First-principles data

With GGA-PBEsol, we obtain for CoMnAs2 in Pmn21 (at 12 GPa) a mean density of states in a window of roughly ±0.2 eV centred on EF of 0.760 states/eV per atom, a spin polarization near the Fermi level of -61.33 % and a largest atomic spin magnetic moment of 1.076 μB.

Calculations on LaTiO2S in P4/mmm (at 6 GPa) with DFT-LDA yield a mean density of states in a window of roughly ±0.2 eV centred on EF of 0.344 states/eV per atom.